First-principles data

rhombohedral zinc metasilicate (R32), under uniaxial strain of +1.2% in the [0001] direction
functional: rigid-ion Morse (force field)
energy relative to the unstrained structure: 1.726 meV/atom
uniaxial tensile stress (negative in compression): 5.105 GPa

tetragonal perovskite potassium metaniobate, (001) in-plane biaxial strain of +2.25%
functional: MACE-MPA-0 (machine-learned potential)
energy relative to the unstrained structure: 12.03 meV/atom
mean in-plane stress σ∥ (positive = tensile): 6.258 GPa

cubic ordered K0.5Na0.5ZnF3 (Fm-3m), under uniaxial strain of -1.5% in the [001] direction
functional: SevenNet-l3i5 (machine-learned potential)
energy relative to the unstrained structure: 1.051 meV/atom
uniaxial tensile stress (negative in compression): -1.666 GPa

Y3TiO6 (P-62m), -1% biaxial strain in the (0001) plane
functional: MACE-MPA-0 (machine-learned potential)
energy relative to the unstrained structure: 1.536 meV/atom
mean in-plane stress σ∥ (positive = tensile): -1.417 GPa

trigonal ordered Hg0.5Zn0.5Se (P3m1), (0001) in-plane biaxial strain of -0.8%
functional: Stillinger-Weber (force field)
energy relative to the unstrained structure: 1.128 meV/atom
mean in-plane stress σ∥ (positive = tensile): -0.903 GPa

tetragonal ordered CuIn0.5Ga0.5Se2 (I-4), (001) in-plane biaxial strain of +1%
functional: DFT (PBE)
energy relative to the unstrained structure: 0.829 meV/atom
mean in-plane stress σ∥ (positive = tensile): 0.626 GPa

monoclinic ordered In0.5Ga0.5N (Cm), under uniaxial strain of -1% in the [001] direction
functional: GFN1-xTB (tight binding)
energy relative to the unstrained structure: 0.423 meV/atom
uniaxial tensile stress (negative in compression): -0.893 GPa

triclinic ordered Ge0.5Sn0.5Si2N4 (P1), under uniaxial strain of +1.2% in the [100] direction
functional: SevenNet-l3i5 (machine-learned potential)
energy relative to the unstrained structure: 1.702 meV/atom
uniaxial tensile stress (negative in compression): 4.109 GPa

rhombohedral TlBPAs (R3m), (11-20) in-plane biaxial strain of -3%
functional: PET-OMAD-S (machine-learned potential)
energy relative to the unstrained structure: 16.41 meV/atom
mean in-plane stress σ∥ (positive = tensile): -4.471 GPa

WMo2S6 (Cm), -1.5% uniaxial strain along [010]
functional: optB88-vdW
energy relative to the unstrained structure: 2.772 meV/atom
uniaxial tensile stress (negative in compression): -3.261 GPa

trigonal ordered Ge0.5625Si0.4375 (P3m1), +1.5% (10-10) biaxial strain, out-of-plane dimension fixed
functional: Tersoff (force field)
energy relative to the unstrained structure: 6.003 meV/atom
mean in-plane stress σ∥ (positive = tensile): 2.912 GPa

tetragonal zirconium silicon sulfide (P4/nmm), (110) in-plane biaxial strain of +0.8%
functional: DFT (PBEsol)
energy relative to the unstrained structure: 1.942 meV/atom
mean in-plane stress σ∥ (positive = tensile): 2.582 GPa